Simulation summary

When a Sn-for-Ga substitution in TiRhPdGa (space group I-4m2) (site fraction 1/8) is calculated with PBEsol, the substitution energy E_sub is 0.62 eV.
When a Mn-for-Ge substitution in Cu2GeS3 (space group Imm2) (site fraction 1/5) is calculated with PET-OMat-S (machine-learned potential), the substitution energy E_sub is -0.53 eV.
When S substituting for P (4-fold site) in SrRh4P3 (space group P4/mmm) (1 in 12) is calculated with PET-OMat-S (machine-learned potential), the substitution energy E_sub is 0.55 eV.
When a P-for-S substitution in BaAg2SiSTe3 (space group P1) (site fraction 1/4) is calculated with PBEsol, the substitution energy E_sub is 1.55 eV.
When an In-for-Cd substitution (site 4 of 6) in Cd6HgS4Se3 (space group R3m) (site fraction 1/18) is calculated with MACE-MPA-0 (machine-learned potential), the substitution energy E_sub is 0.40 eV.
We ran mBEEF on a C-for-N substitution in La6Sn2NO (space group Fm-3m) (site fraction 1/4) (remark: doubtful: it includes the strain energy of another functional's geometry) and found that its substitution energy E_sub is 2.39 eV.
We ran r2SCAN+D3(BJ)-ATM on Ga substituting for Si in akimotoite (MgSiO3) (space group R-3) (1 in 8) and found that its substitution energy E_sub is 5.28 eV.
We ran vdW-DF2 on a Cr-for-vanadium substitution in VNbCSn (space group P-3m1) (site fraction 1/8) (remark: doubtful: it includes the strain energy of another functional's geometry) and found that its substitution energy E_sub is 0.68 eV.
When I substituting for S (next to 4 Hg) in Hg3ZnS2Se2 (space group Pmm2) (1 in 8) is calculated with WC (remark: doubtful: it includes the strain energy of another functional's geometry), the substitution energy E_sub is 0.27 eV.
When Cl substituting for I in LaFBrI (space group R3m) (1 in 7) is calculated with SevenNet-0+D3(BJ) (machine-learned potential), the substitution energy E_sub is -0.90 eV.
When a Ta-for-Zr substitution in Zr3Zn3N (space group Fd-3m) (site fraction 1/12) is calculated with WC (remark: doubtful: it includes the strain energy of another functional's geometry), the substitution energy E_sub is 0.82 eV.
When a Sb-for-Te substitution in ordered AgAlSe1.5Te0.5 (space group C2) (site fraction 1/4) is calculated with r2SCAN, the substitution energy E_sub is 1.58 eV.
We ran r2SCAN+SOC on a N-for-C substitution (site 2 of 8) in WSi7C8 (space group Pm) (site fraction 1/16) (remark: doubtful: it includes the strain energy of another functional's geometry) and found that its substitution energy E_sub is -0.34 eV.
We ran HSE06 on a Br-for-Te substitution in B3 BeTe (site fraction 1/27) (remark: doubtful) and found that its substitution energy E_sub is 1.85 eV.
We ran r2SCAN+SOC on a Pb-for-Zr substitution in ZrS (space group P4/nmm) (site fraction 1/16) and found that its substitution energy E_sub is 3.48 eV.
When a Zn-for-Ag substitution in Au5Ag (space group P-6m2) (site fraction 1/4) is calculated with rMS-RPBEl (remark: doubtful: it includes the strain energy of another functional's geometry), the substitution energy E_sub is -0.41 eV.
When a C-for-N substitution in Ga4NP2As (space group Pm) (site fraction 1/4) is calculated with HSE06 (remark: doubtful: it includes the strain energy of another functional's geometry), the substitution energy E_sub is 1.62 eV.
When Pb substituting for Tl in Tl2TeCl2Br4 (space group C2/m) (1 in 8) is calculated with r2SCAN+rVV10, the substitution energy E_sub is 1.16 eV.
We ran PET-MAD-S 1.6 (machine-learned potential) on a Cd-for-In substitution (6-fold site) in In3S4 (space group I41/amd) (site fraction 1/12) (remark: doubtful) and found that its substitution energy E_sub is -0.80 eV.
When As substituting for Sn in Ta3Sn (space group Pm-3n) (1 in 8) is calculated with LDA (remark: doubtful: it includes the strain energy of another functional's geometry), the substitution energy E_sub is -0.50 eV.
We ran PBEsol on a Sc-for-Y substitution in YZrZn2 (space group Fm-3m) (site fraction 1/8) and found that its substitution energy E_sub is -0.17 eV.
When a K-for-La substitution (next to 2 S, 1 Sn and 3 Te) in ordered La3SnTe1.5S0.5 (space group P-1) (site fraction 1/18) is calculated with HSE06 (remark: doubtful: it includes the strain energy of another functional's geometry), the substitution energy E_sub is 1.20 eV.
We ran HSE06 on a vanadium-for-Mn substitution in TiMnO4 (space group I-4m2) (site fraction 1/5) (remark: doubtful: it includes the strain energy of another functional's geometry) and found that its substitution energy E_sub is -3.03 eV.
We ran PET-OMat-S (machine-learned potential) on a Nb-for-Ru substitution in FeSi-type RuSi (site fraction 1/16) and found that its substitution energy E_sub is 0.78 eV.